First-principles data

According to DFT (r2SCAN), MgZrO₃ (magnesium zirconium trioxide) in R-3c has an average volume per atom of 12 Å³/atom.
According to r2SCAN+D3(BJ), PdGeSe₄ in P2/m has an average volume per atom of 22 Å³/atom.
At the PET-OMat-S (machine-learned potential) level, AuSn₂Bi in P4/mmm shows an average volume per atom of 26 Å³/atom.
According to DFT-PBEsol, MnCo₅Ga₂ in I4/mmm has an average volume per atom of 11 Å³/atom.